{"compound": "Zn and Zr co-doped wurtzite AlN (8.33% and 8.33% of cation sites, respectively)", "system": "(0001) epitaxial film, +2% biaxial strain, alloy modeled by one Al40Zn4Zr4N48 SQS, polarization reversal of 48 formula units along the lowest path found without constraints", "method": "HSE06 on r²SCAN+rVV10 geometries", "remark": "not checked against measurements", "ΔEsw (switching barrier) [meV per formula unit]": 72.5}